* tetragonal MnHfN₂ in No. 141: r2SCAN+rVV10 volume 11.2 Å³/atom
* LiNiWCl6 in P2221: r2SCAN+U+rVV10 volume 22.3 Å³/atom
* tetragonal MnAs₂O₄ in No. 82: r2SCAN+U volume 19.1 Å³/atom
* monoclinic Ag₂Fe₄Se₂S₅ in No. 5: r²SCAN volume 21.9 Å³/atom